Calculated properties

LiBaGaP<sub>2</sub> (C2/m), (100) face, film thickness 16.2 Å | r2SCAN+D3(BJ)-ATM | EA 2.64 eV
In<sub>2</sub>AlAs<sub>3</sub> (C2), (100) face, film thickness 12.6 Å | HSE06 | EA 3.87 eV
ordered Hf<sub>0.6</sub>Zr<sub>0.4</sub>S<sub>0.4</sub>Se<sub>1.6</sub> (Cm), sheet, 2-layer | LDA | EA 5.39 eV
Sc<sub>2</sub>CoAs (Amm2), (110) face, film thickness 7.8 Å | r2SCAN+rVV10 | EA 3.76 eV
Sr<sub>3</sub>Ga<sub>2</sub>O<sub>6</sub> (I4/mmm), (101) face, film thickness 3.8 Å | MS1 | EA 2.90 eV
Cs2KIrH6 (Fm-3m), (110) surface, 6.2 Å film | HSE06 | EA 1.17 eV
AgTl<sub>2</sub>VCl<sub>6</sub>, (10-10) film, roughly 12 angstroms thick, using the ordered phase's crystallographic axes | r2SCAN | EA 5.00 eV
LaFAt<sub>2</sub> (R3m), sheet, 1 monolayer | HSE06+D3 | EA 3.21 eV
CsTlO<sub>2</sub> (R-3m), (11-20) face, film thickness 7.1 Å | PBEsol | EA 2.73 eV
hafnium oxide (HfO<sub>2</sub>) (C2/m), (100) face, film thickness 7.7 Å | r2SCAN | EA 2.76 eV [experiment: HfO2 (phase not stated): electron affinity 2.7 eV]
YTaN<sub>2</sub>O (Pmc2<sub>1</sub>), (010) face, film thickness 6.1 Å | PBEsol | EA 3.81 eV
Cs<sub>2</sub>SnCl<sub>3</sub>Br (I4mm), (100) face, film thickness 11.0 Å | HISS+SOC | EA 2.11 eV
Na<sub>3</sub>CrO<sub>4</sub> (I-42m), (100) face, film thickness 5.0 Å | PBEsol | EA 1.85 eV
CsAuSe<sub>2</sub>S (C2/c), (001) face, film thickness 10.6 Å | LDA | EA 3.53 eV
cadmium germanium nitride (CdGeN<sub>2</sub>) (I-42d), (110) face, film thickness 8.6 Å | HSE06 | EA 4.20 eV
lithium orthotantalate (Li<sub>3</sub>TaO<sub>4</sub>) (C2/m), (010) face, film thickness 4.6 Å | HISS+SOC | EA 4.23 eV